GGA-PBEsol run on SrCaAuAg (Amm2) (remark: without LO-TO splitting) finished: highest zone-center phonon = 157 cm⁻¹
r²SCAN run on La-Hf-Ir compound LaHfIr₂ (P4/mmm) finished: density = 14.66 g/cm³, mean distance to the nearest neighbour = 2.876 Å, lattice constant a = 3.250 Å, lattice constant c = 7.524 Å, mean distance from the Ir site to its 13 nearest neighbours = 3.073 Å
r²SCAN run on zinc oxide ZnO (I4cm) finished: calculated smallest direct gap = 1.354 eV; vs lab value: ZnO (P63mc): band gap 3.37 eV (300 K)
OFR2 run on Ru₃Pd₃Ge₂Si (Amm2) finished: volume = 14 Å³ per atom
HSE run on InAl₄NAs₄ (Imm2) finished: calculated smallest direct gap = 1.343 eV
r²SCAN run on chromium copper scandium nitride CrCu₂ScN (P4/mmm) finished: density of states within about 0.4 eV of the Fermi level = 0.580 states/eV per atom, spin polarisation near the Fermi level = 11.74 %
r2SCAN+D3(BJ)-ATM run on Ti-Cu-Ga compound TiCuGa₂ (P4/mmm) finished: formation energy = -0.4 eV per atom
PBEsol+DMFT run on zinc titanium nitride ZnTiN₂ (I-42d), +1.5% isotropic strain within the (001) plane finished: largest lasting moment of a d shell in the paramagnet = 0.071 μB, largest instantaneous moment of a d shell = 1.341 μB